Computed values

PBEsol predicts that the Co<sub>i</sub><sup>×</sup> defect in SrCoAsO<sub>6</sub> (P312) (27-site supercell, all Δμ = 0 relative to the elemental phases) has a formation energy of -3.46 eV.

LDA gives neutral Cu at an interstitial site (Cu_i) in RuNaRb2F6 (Fm-3m) (30-atom cell, chemical potentials of the pure elements) (remark: doubtful: it includes the strain energy of another functional's geometry) a formation energy of 3.01 eV.

SCAN gives a neutral Cd-on-Mg antisite (site 4 of 4) in Mg5Cd3S8 (P-4) (32-atom cell, from the pure elements) (remark: doubtful: it includes the strain energy of another functional's geometry) a formation energy of 1.79 eV.

LDA gives a neutral Mg-on-Cu antisite in Ca2Mg2CuP3 (P63/mmc) (48-atom cell, from the pure elements) (remark: doubtful: it includes the strain energy of another functional's geometry) a formation energy of 0.50 eV.

LDA predicts that the V<sub>Si</sub><sup>×</sup> defect (next to 1 Ge and 3 Si) in GeSi<sub>3</sub> (Pmmn) (32-atom simulation cell, Si-rich chemical potentials) has a formation energy of 3.47 eV.

PET-OMat-S (machine-learned potential) predicts that the Pt<sub>Co</sub><sup>×</sup> defect (next to 6 Co, 4 Cu and 2 Pt) in Co-Pt-Cu compound Co<sub>3</sub>PtCu<sub>4</sub> (P2/m) (32-site supercell, all Δμ = 0 relative to the elemental phases) has a formation energy of -0.39 eV.

rMS-RPBEl predicts that the V<sub>P</sub><sup>×</sup> defect (next to 6 Co and 3 Sc) in scandium cobalt phosphide (ScCoP) (P31m) (27-site supercell, all Δμ = 0 relative to the elemental phases) (remark: doubtful: it includes the strain energy of another functional's geometry) has a formation energy of 2.42 eV.

r2SCAN+rVV10 gives the V<sub>Li</sub><sup>×</sup> defect in LiTiNO (Pmmn) (32-site supercell, all Δμ = 0 relative to the elemental phases) a formation energy of 4.10 eV.